DFT results

Al3PSb2 (space group Imm2) was studied in GW (G0W0@PBE), where its theoretical direct band gap equals 1.508 eV. YSc6AlN8 (space group Pmm2) was studied in DFT-PBE, where its volume per atom equals 11.6 Å³ per atom. fcc iridium was studied in PW91, where its average DOS within approximately ±0.2 eV of the Fermi level equals 0.905 states/eV per atom and its mean carrier speed at the Fermi energy equals 7.971 10⁵ m/s. Within DFT (r2SCAN), Pb2CGe (space group No. 31) is found to have a ΔE_f of 0.89 eV atom⁻¹.